Computed values

Compound	Space group	Case	Theory	Remark	Result
Ti3TaC2N2	R-3m	+1.5% isotropic strain within the (10-10) plane	DFT-PBEsol	-	mean density of states in a window of roughly ±0.2 eV centred on E_F 0.357 states/eV per atom; E_strain 8.342 meV/atom; average of the two in-plane principal stresses (tension taken as positive) 8.924 GPa
TiRuCu	I4mm	-	DFT-PBEsol	-	mean density of states in a window of roughly ±0.2 eV centred on E_F 0.911 states/eV per atom; mean Fermi speed 2.324 10⁵ m/s; VRH shear modulus G 68.95 GPa; modulus of elasticity (Hill average) 185.0 GPa; elastic tensor component C11 276.3 GPa; elastic tensor component C12 172.4 GPa
HfTiTa2Si4	Pmmm	-	rMS-RPBEl	-	mean density of states in a window of roughly ±0.2 eV centred on E_F 0.479 states/eV per atom
W2RuAg	P4/mmm	-	WC	-	mean density of states in a window of roughly ±0.2 eV centred on E_F 0.622 states/eV per atom; mean Fermi speed 4.534 10⁵ m/s
CrMoO3	R-3c	-	DFT-PBEsol	-	mean density of states in a window of roughly ±0.2 eV centred on E_F 0.764 states/eV per atom; spin polarization around the Fermi energy 17.33 %; maximum atom-resolved spin moment 3.132 Bohr magnetons
Cu5Hg	Cmmm	-	DFT-HSE06	-	mean density of states in a window of roughly ±0.2 eV centred on E_F 0.220 states/eV per atom; VRH shear modulus G 33.21 GPa; modulus of elasticity (Hill average) 90.87 GPa; isotropic Poisson ratio (VRH) 0.368; polycrystalline longitudinal elastic wave velocity v_l 3.872 km/s; S-wave velocity of the polycrystalline material 1.768 km/s
Y4SiGeS2	Cmmm	-	DFT-r2SCAN	-	mean density of states in a window of roughly ±0.2 eV centred on E_F 0.158 states/eV per atom
HfTiNi2Si2	Amm2	-1.5% biaxial strain in the (001) plane	DFT-PBEsol	-	mean density of states in a window of roughly ±0.2 eV centred on E_F 0.615 states/eV per atom; E_strain 5.121 meV/atom; average of the two in-plane principal stresses (tension taken as positive) -3.849 GPa
Zn2N	P42/mnm	-	BLYP	-	mean density of states in a window of roughly ±0.2 eV centred on E_F 0.397 states/eV per atom
A15 Ti3Ir	Pm-3n	-	WC	doubtful: the cells may differ in a second way, such as a distortion that only some of them made, so their differences needn't come from the stated change	mean density of states in a window of roughly ±0.2 eV centred on E_F 1.386 states/eV per atom
ZnCu7	Fm-3m	-	DFT (LDA)	-	mean density of states in a window of roughly ±0.2 eV centred on E_F 0.307 states/eV per atom
TiAl7	Fm-3m	+1% isotropic strain within the (001) plane	DFT-HSE06	-	mean density of states in a window of roughly ±0.2 eV centred on E_F 0.543 states/eV per atom; E_strain 0.217 meV/atom; average of the two in-plane principal stresses (tension taken as positive) 0.827 GPa
MoTaS2Se2	P-6m2	+1.6% isotropic strain within the (0001) plane	rVV10	-	mean density of states in a window of roughly ±0.2 eV centred on E_F 0.483 states/eV per atom
Cr8Os	I4/mmm	-	GAM	-	mean density of states in a window of roughly ±0.2 eV centred on E_F 0.983 states/eV per atom
Nb3Ti2Mo2	R-3m	-	r²SCAN+SOC	-	mean density of states in a window of roughly ±0.2 eV centred on E_F 1.083 states/eV per atom
Y2GaAl4Si	Amm2	-0.75% biaxial strain in the (001) plane	DFT-PBEsol	-	mean density of states in a window of roughly ±0.2 eV centred on E_F 0.214 states/eV per atom; E_strain 0.484 meV/atom; average of the two in-plane principal stresses (tension taken as positive) -0.588 GPa
MnInF6	R-3m	-	DFT-r2SCAN	-	mean density of states in a window of roughly ±0.2 eV centred on E_F 0.111 states/eV per atom; spin polarization around the Fermi energy -14.95 %; maximum atom-resolved spin moment 2.449 Bohr magnetons
TaTi2Se4Te2	P3m1	+1% isotropic strain within the (0001) plane	r²SCAN+D3(BJ)	doubtful: the average over energy may be far from the value at the Fermi level itself, and can even change the other way	mean density of states in a window of roughly ±0.2 eV centred on E_F 0.713 states/eV per atom
FeCu7	Fm-3m	fixed FeIr7 cell	DFT-PBEsol	-	mean density of states in a window of roughly ±0.2 eV centred on E_F 0.998 states/eV per atom; spin polarization around the Fermi energy -65.07 %; maximum atom-resolved spin moment 2.851 Bohr magnetons
Pd3Al	I4/mmm	-	DFT (LDA)	-	mean density of states in a window of roughly ±0.2 eV centred on E_F 0.490 states/eV per atom; mean Fermi speed 5.025 10⁵ m/s
VPt2S3Se3	Cm	on the lattice of SnPt2S3Se3	DFT (LDA)	-	mean density of states in a window of roughly ±0.2 eV centred on E_F 0.563 states/eV per atom; spin polarization around the Fermi energy 75.86 %; maximum atom-resolved spin moment 1.433 Bohr magnetons
TiAu3	Pmmn	-	DFT-r2SCAN	-	mean density of states in a window of roughly ±0.2 eV centred on E_F 0.636 states/eV per atom
Fe2Co3Ga	C2/m	-	BLYP	-	mean density of states in a window of roughly ±0.2 eV centred on E_F 0.815 states/eV per atom; spin polarization around the Fermi energy -50.40 %; maximum atom-resolved spin moment 2.460 Bohr magnetons
HfRuNiSi2	Cccm	-	SCAN	-	mean density of states in a window of roughly ±0.2 eV centred on E_F 0.392 states/eV per atom
nickeline (NiAs)	P63/mmc	+2.25% biaxial strain in the (0001) plane, other dimensions held	WC	-	mean density of states in a window of roughly ±0.2 eV centred on E_F 0.643 states/eV per atom; mean Fermi speed 5.094 10⁵ m/s
MoNi3	R-3m	on the lattice of MoPd3	DFT-HSE06	-	mean density of states in a window of roughly ±0.2 eV centred on E_F 0.679 states/eV per atom; spin polarization around the Fermi energy -14.96 %; maximum atom-resolved spin moment 0.999 Bohr magnetons
PtCu8	I4/mmm	-	DFT-r2SCAN	-	mean density of states in a window of roughly ±0.2 eV centred on E_F 0.282 states/eV per atom
Na2WF6	Immm	-	DFT-PBEsol	-	mean density of states in a window of roughly ±0.2 eV centred on E_F 0.997 states/eV per atom; VRH shear modulus G 33.38 GPa; modulus of elasticity (Hill average) 84.67 GPa; isotropic Poisson ratio (VRH) 0.268; polycrystalline longitudinal elastic wave velocity v_l 4.478 km/s; S-wave velocity of the polycrystalline material 2.519 km/s
Mg2Sc6O	Fm-3m	-3.6% isotropic strain within the (001) plane	BEEF-vdW	-	mean density of states in a window of roughly ±0.2 eV centred on E_F 1.184 states/eV per atom; E_strain 19.98 meV/atom; average of the two in-plane principal stresses (tension taken as positive) -4.390 GPa
B2 CoGa	-	-	OFR2	-	mean density of states in a window of roughly ±0.2 eV centred on E_F 0.674 states/eV per atom; mean Fermi speed 2.599 10⁵ m/s
Pt8Sn	I4/mmm	-	DFT-r2SCAN	-	mean density of states in a window of roughly ±0.2 eV centred on E_F 0.960 states/eV per atom
Zr6AgAu	Pm-3	fixed Ti6AgAu cell	DFT (LDA)	-	mean density of states in a window of roughly ±0.2 eV centred on E_F 1.040 states/eV per atom